Compound  Symmetry  Functional  Result
AuTa2S6  #12  r2SCAN+rVV10  bare intraband plasma frequency ħω_p 2.10 eV; lowest of the three principal unscreened plasma energies 0.54 eV; lowest plasmon frequency 21.45 eV; interband absorption onset energy 0.40 eV; absorptance averaged over the solar spectrum in the opaque limit 66 %; fraction of daylight transmitted by a 10-nm-thick film 50 %
CuPt2RhO6  Cmmm  r2SCAN+U  bare intraband plasma frequency ħω_p 2.34 eV; lowest of the three principal unscreened plasma energies 1.16 eV; lowest plasmon frequency 1.18 eV; transparency window width above the plasmon energy 0.00 eV; absorptance averaged over the solar spectrum in the opaque limit 64 %; fraction of daylight transmitted by a 10-nm-thick film 50 %